Computed values

a-HfO2 (6.7 OH/nm²), C atom (bonded to H, O and 2 C) of intact adsorbed iPrOH, adsorbed at an areal density of 0.84/nm² / PBEsol ΔSCF on r2SCAN+rVV10 geometries (remark: its lab check passed, but had no case like this; one small patch, and a learned potential made the glass) / C 1s core ionization energy (relative to the vacuum level of the surface with no adsorbate, calibrated using one experimental peak) 291.29 eV